Calculated properties

Calculations on a (100) slab of Rb₂NiH₄ (around 9 Å in thickness, indices relative to the ordered structure's axes, outermost H exchanged for Cl) with PBEsol yield a height between the outermost atoms of 9.117 Å and a distance from a replaced site to the nearest atom of the rest of the film of 2.152 Å.
With r²SCAN, we obtain for a neutral Ir-on-Mg antisite (Ir_Mg) in Mg₂IrCu₃ (R3̄m, #166) (24-atom supercell) a mean outward shift of the defect site's first shell of neighbours of -0.022 Å and a largest shift of a host atom of 0.166 Å.
With r²SCAN, we obtain for the (10-10) surface of InAl2P2As (P63mc) (6.9 Å film) an electron affinity of 3.8 eV.
Calculations on a Bi-for-Te substitution (Bi_Te) (site 4 of 4) in Zn₂SeTe (P3m1, #156) (1 of 12 replaced) with HSE06 yield a calculated gap between filled and empty levels of 0.000 eV.